Calculations on a neutral missing Au atom in Rb2KAu3Bi2 (R-3m) (32 atoms/cell) with DFT-r2SCAN (remark: doubtful: the cell, or its vacuum, may be too small for this result) yield a mean outward shift of the defect site's first shell of neighbours of 0.349 Å and a largest shift of a host atom of 0.657 Å.

Calculations on Sc3NiGa2Al3 (P31m) with DFT-r2SCAN yield a lattice constant a of 6.626 Å and a lattice constant c of 4.024 Å.

With DFT-r2SCAN, we obtain for the CaMgGa2 (110) surface (Fm-3m) (thickness t = 4.9 Å) a surface energy of 0.59 J/m2.

Calculations on BaMg2PtAu (I4mm) with vdW-DF3-opt1 (remark: doubtful: it includes the strain energy of another functional's geometry) yield a formation energy of -0.73 eV/atom.